| compound | space group | method | remark | top zone-centre optical mode [cm-1] |
|---|---|---|---|---|
| AlFe₄Hf₅ | No. 123 | DFT (PBEsol) | without LO-TO splitting | 278 |